a-Al2O3 with a surface OH coverage of 7.2 per nm², reaction O-[C3H7Cl2Si]* + MoO2Cl2 → O-MoOCl2(O[C3H7Cl2Si])* at a full inhibitor layer of trichloro(propyl)silane (bound by Si(nPr)Cl3 + H* → SiC3H7Cl2* + HCl; 2.7 per nm²), 1.11 nm² cell, gas at 10 Pa by transition-state theory on r2SCAN+rVV10 (remark: not checked against measurements; an unconfirmed saddle; one patch of a glass that a learned potential made; the product can fall back, so it assumes a further step that takes 1 s; the slab has a lower form; with estimated vibrations) → log10(net TOF / s⁻¹) at 250 °C, without competing reactions -5.2, log10(net TOF / s⁻¹) at 400 °C, without competing reactions -7.1, log10(net TOF / s⁻¹) at 550 °C, without competing reactions -8.4
gas-phase oxidative addition of H2 to Ni(CO)3 to form NiH2(CO)3 by ωB97X-D3(BJ) → Ni Hirshfeld charge (first reactant) -0.04 e, H-H bond length (reacting bond, second reactant) 0.76 Å, Mayer bond index of the reacting H–H bond of the second reactant 1.00
amorphous In-Ga-Zn oxide (In:Ga:Zn = 2:1:2), O atom (bonded to 1 In and 2 Zn; 3.56 Å from the defect) at an O vacancy holding one H (charge -1; as H on metal; the missing O was bonded to 1 In, 1 Ga and 1 Zn; nearest metals Ga at 1.8 Å, Zn at 2.0 Å, In at 2.5 Å, Zn at 3.0 Å and Zn at 3.3 Å) by HSE06 on r2SCAN geometries (remark: such values missed their lab check; a learned potential made the glass; it may ionize in a larger cell; metals trap two of the electrons, and in HSE06 such forms are almost never as stable as charge +1; includes a lasting rearrangement of the glass) → ¹⁷O C_Q 5.26 MHz
P21/c monoclinic phase of ZrO2 with La dopants on 6.25% of cation sites and Ta co-dopants on 6.25%, clamped to the polar phase's (001) plane at 0% biaxial strain, in its own lowest orientation, one quasi-random Zr28La2Ta2O64 cell by r2SCAN+rVV10 → effective coordination number of lanthanum 6.7, average length of bonds to La 2.355 Å, effective coordination number of zirconium 6.7, average length of bonds to Zr 2.143 Å, effective coordination number of tantalum 6.5, average length of bonds to Ta 2.045 Å
diamond cubic Si (Fd-3m), Ni on Si's site, in its lowest form at each charge by hybrid DFT (HSE06) (remark: the spin is unsure) → trap level Et − Ev (1+/0) 0.12 eV, pressure coefficient of the (+1/0) charge transition level with respect to the valence band edge -11 meV/GPa, pressure coefficient of EC − ε(+1/0) -7 meV/GPa [expt.: Si (Fd-3m): defect level above the valence band = 0.17 eV (single crystal, for Ni, donor, substitutional, DLTS)]
alpha-quartz SiO2 (P3221), interstitial Ir, charge +1, spin 1, about C2 symmetry, nucleus: Ir with 2 O at 2.08 Å, part of the defect and with the most spin by r2SCAN on HSE06 geometries (remark: transition-metal guests' couplings missed their lab check; the orbital term is left out, and may be large; the isotropic part lacks core polarization; in a test radical the isotropic part was over 25% off the all-electron value) → axial ¹⁹³Ir hyperfine coupling b (A∥ = a + 2b) 3.03 MHz
hydroxyl-terminated monoclinic HfO2(001) with 7.6 bridging OH/nm², loaded with 1.9 HCl/nm², removal of one surface atom as H2O(g), 1.05 nm² cell by rev-vdW-DF2//r2SCAN+rVV10 (remark: not checked against measurements; an upper bound) → energy required for removal at the least strongly held site found, any ligands being taken from the surface 1.65 eV
gas-phase abstraction Ru(C2H5)Cp(CO)2 + CH3 → Ru(C2H4)Cp(CO)2 + CH4 by r2SCAN-D4//ωB97X-D3(BJ) (remark: the same calculation in ωB97M-V missed its lab check on activation energies) → enthalpy of activation at 298 K (doublet pathway, from separated reactants) 23.8 kJ mol⁻¹